First-principles data

otherwise H-covered Si(110), reaction SiHCl(g) → SiHCl* (addition to dangling bonds; the Si atom bridges the two sites) at two bonded surface atoms (bare Si and bare Si), 1.25 nm² cell by HSE06-D3(BJ)//r2SCAN+rVV10 with a CCSD(T) cluster correction (remark: not checked against measurements) → product energy referenced to the separated reactants -2.80 eV
anatase TiO2 with 1 Be for Ti and 1 interstitial Be in 16 formula units, lowest arrangement found, stress-free, space group P1, the ideal anatase cell's axes a ≤ b, single domain at 0 K and fixed strain by DFT (PBEsol) (remark: the same calculation in r2SCAN+rVV10 missed its lab check; the cell is polar, so this may be a frozen ferroelectric's response) → b-axis relative permittivity between −1 and +1 MV/cm 58.0, induced dipole moment per unit volume along b at 1 MV/cm (dielectrically stiffer sense) 4.91 μC cm⁻², energy-storage density W at E = 1 MV/cm (E ∥ b, stiffer polarity) 2.42 J/cm³, induced polarization along b at 1 MV/cm for the field polarity with the larger response 5.17 μC cm⁻², stored energy density at 1 MV/cm along the b axis for the softer field polarity 2.60 J/cm³
gaseous MoPhCl5, name: pentachloro(phenyl)molybdenum by ωB97M-V//ωB97X-D3(BJ) → cation energy change on optimisation from the neutral molecule's geometry (cation isomerises) -2.93 eV, E(anion, optimized) − E(anion, neutral geometry) -0.28 eV
wurtzite GaN, Sb substituting for N, total spin moment of 1 μB in the +3 charge state and 2 μB in the +2 charge state by r2SCAN + one-dimensional multiphonon theory with HSE06 coupling (remark: the spin is unsure; a lower electronic state was found; one charge would lose its carrier to a band; from an extrapolated curve; other routes probably dominate; such values missed their lab check badly, and real capture can be far faster) → electron trapping cross-section at 300 K, direct multiphonon mechanism, trap charge +3 before capture 1.5e-16 cm²
Ru2Si (Pnma, #62), off-stoichiometric, +0.2 at.% Si by r2SCAN + transition-state theory with r2SCAN vibrations (remark: this method missed its lab check on diffusion in compounds; a lower path may exist) → E_a of the formula-unit net-transport diffusivity (not tracer) at 300 °C, ∥ c 2.87 eV, log10 D_c of whole formula units (D_c in cm²/s, net transport along c, not tracer) at 100 °C -41.1, log10 D_c of whole formula units (D_c in cm²/s, net transport along c, not tracer) at 300 °C -27.5, log10 D_c of whole formula units (D_c in cm²/s, net transport along c, not tracer) at 400 °C -23.8, D_0 for net transport of whole formula units (not tracer), ∥ c 0.005 cm²/s, pressure-derived activation volume V_a of the formula-unit mass-transport diffusivity (non-tracer), along [001] 0.94 atomic volumes
NiP (Pbca), r2SCAN structure, axes a < c < b by r2SCAN + Boltzmann transport with a constant mean free path (remark: not checked against measurements) → three-axis-averaged transverse orbital Δρ/ρ(0) at Bℓ = 100 T nm (ℓ the mean free path) 1.5 %, three-axis-averaged transverse orbital Δρ/ρ(0) at Bℓ = 1000 T nm (ℓ the mean free path) 65 %, orbital contribution to the longitudinal magnetoresistance at Bλ = 100 T nm, averaged over x, y and z 0.46 %, orbital contribution to the longitudinal magnetoresistance at Bλ = 1000 T nm, averaged over x, y and z 9.7 %
rhodium interstitial in amorphous Ru70Ta30, initially placed in the largest voids and relaxed, averaged over sites by r2SCAN meta-GGA (remark: not checked against measurements; a learned potential made the glass) → solution energy relative to bulk Rh -0.24 eV
N vacancy with added 2 H near the interface of SiO2 on GaN(1-100), at a depth of 0.5 Å in the GaN from interface 1 by HSE06 hybrid DFT (remark: one site in one model; the passivant doesn't stay bonded at the defect; this method missed its lab check) → isotropic Ga-69 hyperfine coupling constant of the atom with the largest spin density, charge state +2 1369.1 MHz
wurtzite GaN with 50% Er on the cation sublattice, 0 GPa, one Ga24Er24N48 quasirandom supercell, lowest of the unconstrained ferroelectric switching paths found, 48 formula units by r2SCAN+rVV10 (remark: the saddle is unconfirmed; 4f levels left out) → saddle-point volume per cation site 28.28 Å^3, axial ratio c/a at the transition state 1.434, theoretical E_gap (at the transition state) 1.83 eV
GaAl7N8 (Cm), interstitial C, an ordered alloy, in the growth that favours it most, with chemical potentials relative to the elements of 0 eV for C by r2SCAN with HSE06 band edges (remark: a lower state may be missing; not checked against measurements) → formation energy at the VBM for charge state +2 1.83 eV, formation energy at the VBM for charge state +1 3.72 eV, formation energy at the VBM for charge state 0 6.69 eV, formation energy at the VBM for charge state -1 10.25 eV, formation energy at the VBM for charge state -2 14.79 eV, defect formation energy with E_F halfway between the VBM and CBM 6.34 eV
beta-N4Si3 (P63/m, #176), C at an interstitial site, charge +1, C1 symmetry, local vibrational mode: the 2nd highest of 2, mostly of atoms other than the defect's C, in a phonon gap by PBEsol at r2SCAN's lattice (remark: its lab check passed, but had no case like this; may lie within the host's longitudinal optical band) → harmonic frequency 744 cm-1
CH3NH2* on the Si-terminated hexagonal MoSi2(10-11) surface by optB88-vdW//rev-vdW-DF2 (remark: the same calculation in rev-vdW-DF2 missed its lab check on binding energies) → Gibbs free energy change on adsorption (harmonic) at 200 °C and 10 Pa 0.04 eV, Gibbs free energy change on adsorption (harmonic) at 300 °C and 10 Pa 0.29 eV, Gibbs free energy change on adsorption (harmonic) at 400 °C and 10 Pa 0.54 eV
MoN(0001)/w-GaN(0001)/MoN(0001) junction in short circuit with Mo termination of both electrodes, 8 cation planes thick, NiAs-type MoN strained to fit the film, single domain by PBEsol with a finer k-mesh on r2SCAN+rVV10 geometries (remark: the same calculation in HSE06 missed its lab check; an interface reacted; carriers spilled into the film in r2SCAN+rVV10, so barriers and fields reflect a pinned band edge, not the interface; in GaN, electron barriers came out too high and hole barriers too low) → electron Schottky barrier height with polarization pointing away from the interface -0.33 eV, electron Schottky barrier height with polarization pointing toward the interface 0.20 eV, Schottky barrier for holes Φ_Bp (P away from the contact) 2.22 eV, depth of the valence-band maximum below the electrode Fermi level (P toward the interface) 1.69 eV
clean TiN(100) surface after uptake of 5.6 Cl atoms/nm², removal of one surface atom as TiCl(g), periodic surface cell, 0.71 nm² in area by rev-vdW-DF2//r2SCAN+rVV10 (remark: not checked against measurements; an upper bound) → E_rem, lowest value among the sites found, any ligands sourced from the surface 7.97 eV
amorphous In-Ga-Zn oxide (In:Ga:Zn = 3:1:2), O atom (bonded to 2 In, 1 Ga and 1 Zn; to 1 In, 1 Ga and 1 Zn without the defect; 3.01 Å from the defect) at an O vacancy holding two H (charge 0; as two H on metals; the missing O was bonded to 1 In, 1 Ga and 2 Zn; nearest metals Zn at 1.9 Å, Ga at 1.9 Å, Zn at 2.2 Å, In at 2.8 Å and Ga at 3.4 Å) by r2SCAN meta-GGA (remark: such values missed their lab check; a learned potential made the glass) → C_Q (e²qQ/h) of ¹⁷O 4.50 MHz, η_Q 0.44
5-layer stack of WS2 in AbA BcB CaC AcA BaB stacking, anion positions in capital letters, lowest atomic plane first by rev-vdW-DF2 with spin-orbit coupling (remark: not checked against measurements) → site-averaged electrostatic potential difference φ_2 − φ_1 (layers indexed bottom to top) -51.8 mV, site-averaged electrostatic potential difference φ_3 − φ_2 (layers indexed bottom to top) -60.8 mV, site-averaged electrostatic potential difference φ_4 − φ_3 (layers indexed bottom to top) -0.1 mV, site-averaged electrostatic potential difference φ_5 − φ_4 (layers indexed bottom to top) 51.9 mV